monoclinic Co2NaO4 (space group #12)
functional: r²SCAN
remark: the magnetic order is undecided
largest atomic moment: 0.39 μB
magnetisation: 0.00 T
size of the spin polarisation at Fermi level: 0.0 %
lead of parallel spins over the best other order: -1 meV per magnetic atom
experimental value: Na0.5CoO2 (alloy, Pmmn): ordered moment 0.34 μB (for Co, Co1 site (larger moment), low temperature, neutron diffraction)

monoclinic sodium cobalt diphosphate (space group #15)
functional: HSE06
largest atomic moment: 2.67 μB
magnetisation: 0.00 T
lead of parallel spins over the best other order: -1 meV per magnetic atom